Computed values

formula, space group, case, theory, "shortest Mo–Se bond length, q = +2 [angstrom]", magnitude of the Mo displacement from its lattice site for defect charge +2 [angstrom], "shortest Mo–Se bond length, q = +1 [angstrom]", magnitude of the Mo displacement from its lattice site for defect charge +1 [angstrom], "shortest Mo–Se bond length, q = 0 [angstrom]", magnitude of the Mo displacement from its lattice site for defect charge 0 [angstrom]
tetragonal ZnMgSe2, P-4m2, "Mo substitutional on Mg, atomically ordered alloy", DD-RSH-CAM, 2.42, 0.01, 2.51, 0.05, 2.58, 0.02